DFT results

Calculations on Au6AgIn3 (P21/m) with PET-OMAD-S (machine-learned potential) yield a modulus of rigidity (Hill average) of 15.41 GPa, a Young's modulus (Voigt–Reuss–Hill average) of 43.73 GPa, a Poisson's ratio (Voigt–Reuss–Hill average) of 0.419, an isotropic aggregate VP of 2.809 km s⁻¹, a speed of sound (shear waves, polycrystal) of 1.051 km s⁻¹ and a Debye temperature (elastic) of 132.1 K.